Q: What does PBE give for a (010)-oriented NiPdSi2 surface (Pmc21, #26) (slab thickness = 5.9 Å)?
A: The specific surface energy is 1.68 J/m^2.

Q: What does LDA give for a neutral In monovacancy (site 2 of 4) in ordered InSe0.75S0.25 (P3m1, #156) (32-site supercell) (remark: doubtful: the moment doesn't fit the electron count, so bands are partly filled on this k-mesh)?
A: The total spin magnetic moment of the cell is 0.556 Bohr magnetons and the largest single-site spin moment (m_max) is 0.036 Bohr magnetons.

Q: What does PBEsol give for the (010) surface of CoTe2 (cobalt ditelluride) (Pnnm, #58) (slab thickness = 12.4 Å)?
A: The workfunction is 4.77 eV.

Q: What does r²SCAN+rVV10 give for substitutional Mn on the Mo site in ordered W0.5Mo0.5Pt (Pmm2, #25) (site fraction 1/8)?
A: The density of electronic states g(E) within roughly 0.4 eV on either side of the Fermi level is 0.568 states/eV per atom, the spin polarisation in the vicinity of the Fermi level is 2.61 %, the total spin magnetic moment of the cell is 3.438 Bohr magnetons and the largest single-site spin moment (m_max) is 3.805 Bohr magnetons.

Task: estimate the PBE+D3(BJ) result for substitutional Sb on the Ti site in MoS2Se2Ti (P-6m2, #187) (site fraction 1/4).
Answer: unit cell dimension a 3.338 angstrom, unit-cell edge length c 12.08 angstrom, mean dopant-site bond length (CN = 6) 2.589 angstrom and relative change in volume per atom 3.128 %

Q: What does PBE give for the (11-20) surface of Ga2CS (R3m) (3.5 Å film)?
A: The specific surface energy is 0.75 J/m^2.

Task: estimate the PBE result for a neutral Mg monovacancy (next to 1 Se and 3 Te) in Mg3SSeTe (P3m1, #156) (54-site supercell).
Answer: mean outward NN displacement Δr around the defect -0.265 angstrom and maximum host-atom displacement 0.363 angstrom

Q: What does r²SCAN+D3(BJ) give for substitutional Zn on the Al site (site 4 of 4) in ordered AlSe0.75S0.25 (P3m1, #156) (site fraction 1/16)?
A: The total spin magnetic moment of the cell is 1 Bohr magnetons and the largest single-site spin moment (m_max) is 0.068 Bohr magnetons.

Q: What does PBE+SOC give for a (101)-oriented film of NiRu (≈8-Å-thick layer, film plane {111} in the underlying cubic frame, outermost Ni exchanged for Cu)?
A: The workfunction is 4.87 eV.

Task: estimate the r2SCAN result for substitutional N on the O site (site 4 of 4) in Na2HPO4 (disodium phosphate) (P21, #4) (site fraction 1/16) (remark: doubtful).
Answer: largest single-site spin moment (m_max) 0.559 Bohr magnetons

Task: estimate the r2SCAN result for substitutional Sb on the Sn site in PbSeSnTe (R3m, #160) (site fraction 1/7) (remark: doubtful: it includes the strain energy of another functional's geometry).
Answer: energy of substitution 1.00 eV

Task: estimate the PET-OMat-S (machine-learned potential) result for ordered InSe0.5S0.5 (Pmn21, #31) (remark: doubtful: it relaxed to a cell whose proportions differ from the given one's by over 8%).
Answer: enthalpy of formation -0.50 eV/atom

Q: What does r2SCAN give for a (110)-oriented CNZr2 surface (P4/mmm, #123) (slab thickness = 9.2 Å)?
A: The density of electronic states g(E) within roughly 0.2 eV on either side of the Fermi level is 0.174 states/eV per atom.

Task: estimate the PBEsol result for Pd substituting for Pt (site 2 of 2) in Fe2Pt3Ni3 (Pmm2) (16.7% Pd).
Answer: unit cell dimension a 3.630 angstrom, lattice constant b 5.299 angstrom, unit-cell edge length c 5.237 angstrom, mean dopant-site bond length (CN = 12) 2.637 angstrom and relative change in volume per atom -0.337 %

Q: What does PBEsol give for AgAu3Cs4O4 (Fmm2, #42)?
A: The enthalpy of formation is -0.84 eV/atom.

Task: estimate the PBEsol result for the (110) surface of Heusler FeCo2Ge (Fm-3m) (4.0 Å film).
Answer: spin polarisation in the vicinity of the Fermi level -41.70 % and largest single-site spin moment (m_max) 2.848 Bohr magnetons